Computed values

At the PBEsol ΔSCF on HSE06 geometries level, a Si atom (bonded to 4 Si at 2.39 to 2.56 Å; 1.4 Å from the defect's centre; 1.0 Å into the Si from the interface) at an O vacancy (charge 0; 0.2 Å into the amorphous SiO2 from the interface) in a stack of SiO2 film on the Si(001) substrate in model 2 (remark: atoms' shifts narrowly missed their lab check; one small model of the interface; the frozen core made Si's shifts 12% too large in test molecules) shows an EB(Si 2p, with defect) − EB(Si 2p, same atom without defect) of -0.63 eV, a Si 2p core-level shift in the initial-state approximation, with respect to the same atom in the absence of the defect of -0.35 eV and a final-state component of the Si 2p CLS vs. the same atom in the defect-free cell of -0.28 eV.